Computed values

| compound | method | remark | energy change on exchange with a surface atom [eV] |
|---|---|---|---|
| a single Rh adatom on Pt(100) | r2SCAN+rVV10 | functionals disagree on its spin | 0.042 |
| one adsorbed Pb atom on an Fe(100) substrate | RPBE | - | 0.661 |
| one Au adatom on the Cu(110) surface biaxially compressed by 1.5% | r2SCAN+rVV10 | - | 0.130 |
| one adsorbed In atom on an W(100) substrate | r2SCAN+rVV10 | the slab's magnetism may be an artefact | 0.866 |
| single W adatom on Au-substituted Ru(0001) (Au in 1/4 of the top layer) | r2SCAN+rVV10 | the slab's magnetism may be an artefact; the added element's arrangement is assumed | -1.391 |
| one adsorbed Pd atom on an Ir(100) substrate | r2SCAN+rVV10 | - | 0.984 |